According to PBEsol, BaSrSc4In2Ga2 (Amm2) has an energy of formation of -0.30 eV per atom.

According to rMS-RPBEl, cobalt aluminum silicide (Co2AlSi2) (#164) has an energy of formation of -0.50 eV per atom.

According to r2SCAN+D3(BJ)+SOC, Ag2HgGeTe4 (I-4) has an energy of formation of -0.10 eV per atom.

At the r2SCAN level, potassium lithium antimonide (KLi2Sb) (#59) shows an energy of formation of -0.71 eV per atom.

According to vdW-DF-cx, SrN3F (#11) has an energy of formation of -1.64 eV per atom.

According to HSE06, PdNiIn3 intermetallic (#156) (remark: doubtful: it includes the strain energy of another functional's geometry) has an energy of formation of -0.44 eV per atom.

At the PET-OMat-S (machine-learned potential) level, Sc3AuIn2 intermetallic (#123) shows an energy of formation of -0.57 eV per atom.

According to PET-OMAD-S (machine-learned potential), La2CuAuZn4Sn2 (#38) has an energy of formation of -0.47 eV per atom.

According to TM, titanium tantalum carbide (TiTa2C3) (#71) has an energy of formation of -0.84 eV per atom.

According to r2SCAN, Ga2Al3P2N3 (R3m) has an energy of formation of -0.64 eV per atom.

According to vdW-DF-cx, Zr2TiS5Se (#8) (remark: doubtful: it includes the strain energy of another functional's geometry) has an energy of formation of -1.67 eV per atom.

At the vdW-DF3-opt1 level, IrCuAl2 intermetallic (#67) shows an energy of formation of -0.67 eV per atom.

At the SCAN+rVV10 level, Au2SiTe3 (#36) shows an energy of formation of 0.01 eV per atom.

At the SevenNet-0 (machine-learned potential) level, InGaPSb (#160) shows an energy of formation of -0.15 eV per atom.

At the PBEsol level, cadmium indium selenide (CdIn2Se4) (#97) shows an energy of formation of -0.32 eV per atom.

According to mBEEF, Cs2PdSe2 (Immm) has an energy of formation of -1.02 eV per atom.

According to PET-OMat-S (machine-learned potential), sodium gold selenide (Na3AuSe2) (#167) has an energy of formation of -0.90 eV per atom.

According to PBEsol, Cd5MgS4Te2 (P3m1) has an energy of formation of -0.64 eV per atom.

At the PBEsol level, In3AlP3As (#160) shows an energy of formation of -0.27 eV per atom.

According to LDA, ZrGa intermetallic (#123) has an energy of formation of -0.59 eV per atom.

At the AM05 level, zirconium tungsten titanium silicide (ZrWTi2Si4) (#6) shows an energy of formation of -0.70 eV per atom.

At the PBEsol level, Sc2Te3 (P21/m) shows an energy of formation of -1.22 eV per atom.

According to AM05, rubidium potassium aluminum fluoride (RbKAlF5) (#47) (remark: doubtful: it includes the strain energy of another functional's geometry) has an energy of formation of -3.15 eV per atom.

At the r2SCAN+SOC level, Ta3In intermetallic (#223) shows an energy of formation of 0.07 eV per atom.